{"compound": "V4Pd5", "space_group": "I4/mmm", "system": "(001) surface, 3.7 Å film", "method": "r2SCAN+SOC", "remark": "doubtful: it includes the strain energy of another functional's geometry", "specific surface energy [J m-2]": 1.95}
{"compound": "Pb2GeTe3", "space_group": "C2/m", "method": "DFT-PBEsol", "unit-cell parameter a [Å]": 7.659, "b-axis lattice constant [Å]": 13.37, "unit cell dimension c [Å]": 4.406, "ρ [g/cc]": 7.821, "mean nearest-neighbor separation [Å]": 3.062, "average distance d_avg from Te to the 6 nearest atoms [Å]": 3.138}
{"compound": "K2Na2O4Th", "space_group": "C2/m", "system": "potassium-site barium (BaK), on 1 of 6 sublattice sites", "method": "DFT-PBEsol", "energy of substitution [eV]": -1.02}
{"compound": "Rh6ScZr5", "space_group": "Cmmm", "system": "(010)-oriented surface, film 20.7 angstroms in thickness", "method": "DFT-PBEsol", "N(E) within ~0.2 eV of EF [states/eV per atom]": 0.774}
{"compound": "ordered Cd0.8Hg0.2S", "space_group": "Imm2", "method": "MS2", "harmonic mean of the directional hole effective masses [mₑ]": 0.307}
{"compound": "CoFeNiO4", "space_group": "Imma", "system": "neutral nickel vacancy (VNi), 28-atom simulation cell", "method": "DFT-r2SCAN", "theoretical energy gap between occupied and unoccupied states [eV]": 0.000}
{"compound": "WMo3SSe7", "space_group": "P3m1", "system": "neutral Se vacancy (site 2 of 7), 36-atom cell", "method": "DFT-HSE06", "theoretical maximum bandgap in the neighbourhood of the Fermi energy [eV]": 1.087, "theoretical energy gap between occupied and unoccupied states [eV]": 1.087}
{"compound": "Na2MnH6", "space_group": "Fm-3m", "method": "LDA (VWN)", "harmonic mean of the directional hole effective masses [mₑ]": 0.948, "largest single-site spin moment (m_max) [Bohr magnetons]": 2.842}
{"compound": "SrTiNiAs2", "space_group": "I-4m2", "method": "SevenNet-0 (machine-learned potential)", "C44 [GPa]": 15.82, "Poisson's ratio νH in the Hill approximation": 0.376, "longitudinal wave speed cL in a polycrystal [km/s]": 3.696, "polycrystalline transverse sound velocity [km/s]": 1.645, "θD from elastic constants [K]": 202.4}
{"compound": "Ag3Al4Cu2", "space_group": "Fmm2", "method": "PET-OMat-S (machine-learned potential)", "formation energy per atom [eV atom⁻¹]": -0.06}
{"compound": "dicalcium manganate (Ca2MnO4)", "space_group": "Pbam", "system": "(010)-oriented surface, film 9.2 angstroms in thickness", "method": "r2SCAN+rVV10", "magnetic moment per atom [μB per atom]": 0.43}
{"compound": "AuLa5Rh2", "space_group": "Fmmm", "system": "rhodium-site palladium (PdRh), on 1 of 8 sublattice sites", "method": "DFT-r2SCAN", "energy of substitution [eV]": 0.12}
{"compound": "AsSiTe2Ti2", "system": "neutral silicon vacancy (VSi) in a sheet, 24-atom host supercell, chemical potentials taken from the elemental phases", "method": "PET-OMAD-S (machine-learned potential)", "formation energy E_f [eV]": 0.88}
{"compound": "VMo4Si3", "space_group": "I4/mcm", "system": "(101) surface, 8.6 Å film", "method": "DFT-HSE06", "work function φ [eV]": 4.27}
{"compound": "SrIn2P2", "space_group": "R-3m", "system": "(11-20) surface, 6.1 Å film", "method": "HSEsol", "E_vac − E_CBM [eV]": 3.61}
{"compound": "Co6MoPt6Ti2W", "space_group": "I-42m", "method": "MACE-MPA-0 (machine-learned potential)", "polycrystalline transverse sound velocity [km/s]": 2.674, "θD from elastic constants [K]": 370.1}
{"compound": "Al3W", "space_group": "Pmm2", "method": "DFT-r2SCAN", "unit-cell parameter a [Å]": 2.759, "b-axis lattice constant [Å]": 4.577, "unit cell dimension c [Å]": 4.810}
{"compound": "Cu3ZnAl2", "space_group": "Imma", "method": "HSE03", "N(E) within ~0.4 eV of EF [states/eV per atom]": 0.150}
{"compound": "Ge12LaPt4", "space_group": "Im-3", "system": "neutral platinum self-interstitial (Pt_i), 34-atom simulation cell", "method": "DFT-HSE06", "N(E) within ~0.4 eV of EF [states/eV per atom]": 0.292}
{"compound": "Ni4Pd", "space_group": "I4/mmm", "system": "(110)-oriented surface, film 9.0 angstroms in thickness", "method": "DFT-r2SCAN", "N(E) within ~0.2 eV of EF [states/eV per atom]": 1.222, "degree of spin polarisation around EF [%]": -73.83, "largest single-site spin moment (m_max) [Bohr magnetons]": 0.940}
{"compound": "CaPt2Y", "space_group": "Amm2", "system": "(010)-oriented surface, film 9.6 angstroms in thickness", "method": "DFT-HSE06", "remark": "doubtful: it includes the strain energy of another functional's geometry", "specific surface energy [J m-2]": 1.25}
{"compound": "BaBi4CaSr2Zn2", "space_group": "Cm", "method": "DFT-r2SCAN", "ΔH_mix relative to BaSrZnBi2 (Cmc21) and CaSrZnBi2 (Cmc21) [meV per atom]": 4.176}
{"compound": "Co2PtV", "space_group": "P4/mmm", "method": "DFT-r2SCAN", "remark": "doubtful", "unit-cell parameter a [Å]": 3.683, "unit cell dimension c [Å]": 3.660}
{"compound": "disilicon carbide (Si2C)", "space_group": "I41/amd", "system": "carbon-site germanium (GeC), on 1 of 10 sublattice sites", "method": "r2SCAN+D3(BJ)-ATM", "energy of substitution [eV]": 0.71}